DFT results

Compound; Symmetry; Functional; Result
Rb3LaU2Se6; C2/m; DFT-HSE06; calculated lowest direct bandgap 1.05 eV
NiAu2InO6; C2/c; DFT-HSE06; "calculated lowest direct bandgap 2.24 eV; calculated fundamental gap including spin–orbit effects 2.17 eV"